Calculated properties

Formula  Space group  System  Functional  Remark  Defect formation enthalpy ΔHf [eV]
ScGaO3  R3  neutral Ga interstitial, 40-atom cell, from the pure elements  HSE06  doubtful: it includes the strain energy of another functional's geometry  3.82
rhombohedral ZnIn2GeO6  R3, #146  neutral He_i, 40-atom host supercell, chemical potentials taken from the elemental phases  r2SCAN  -  1.32
triclinic BaAu11Zn  P-1, #2  neutral V_Au (next to 10 Au), 26-atom host supercell, chemical potentials taken from the elemental phases  SOGGA  doubtful: it includes the strain energy of another functional's geometry  1.14
tetragonal Y2CoNiB2N2  P-4m2, #115  neutral V_Y, 32-atom host supercell, chemical potentials taken from the elemental phases  r²SCAN+rVV10  -  4.92
monoclinic Ga3B5N4As4  Cm, #8  neutral Ga_As (site 3 of 4), 32-atom host supercell, chemical potentials taken from the elemental phases  AM05  doubtful: it includes the strain energy of another functional's geometry  0.94
monoclinic YScIn2N4  P2/m, #10  neutral Y_Sc, 32-atom host supercell, chemical potentials taken from the elemental phases  rev-vdW-DF2  doubtful: it includes the strain energy of another functional's geometry  0.13
MgScAu2  Fm-3m  neutral Mg-on-Au antisite, 64-atom cell, from the pure elements  PBEsol  doubtful  1.21
rhombohedral Mg2CoZn3  R-3m, #166  neutral Mg_Co, 24-atom host supercell, chemical potentials taken from the elemental phases  MACE-MPA-0 (machine-learned potential)  -  0.59
orthorhombic Sc2SiS  Cmcm, #63  neutral V_Sc (7-fold site), 32-atom host supercell, chemical potentials taken from the elemental phases  PET-MAD-S 1.6 (machine-learned potential)  -  2.85
monoclinic Ga3Al5As7Sb  Cm, #8  neutral V_As (site 6 of 7), 32-atom host supercell, chemical potentials taken from the elemental phases  r²SCAN+D3(BJ)  doubtful: it includes the strain energy of another functional's geometry  4.33
tetragonal Zr4MoIr3  I4/mmm, #139  neutral Ir_Zr, 32-atom host supercell, chemical potentials taken from the elemental phases  r2SCAN  -  2.40
Zr10NiSnSb4  C2  neutral Zr vacancy (15-fold site), 32-atom cell, from the pure elements  PBEsol  -  2.40
In3Ga5Se4S4  P1  neutral O interstitial, 32-atom cell, from the pure elements  optB88-vdW  doubtful: it includes the strain energy of another functional's geometry  -1.75
monoclinic RbCrCl3  C2/c, #15  neutral H_i, 40-atom host supercell, chemical potentials taken from the elemental phases  PBEsol  not the ground state  0.53
tetragonal CoPd5As  P4/mmm, #123  neutral Pd_As, 28-atom host supercell, chemical potentials taken from the elemental phases  r²SCAN+rVV10  doubtful: it includes the strain energy of another functional's geometry  3.12
hexagonal Sc4InN3  P6_3/mmc, #194  neutral Sc_i, 48-atom host supercell, chemical potentials taken from the elemental phases  r2SCAN  -  2.90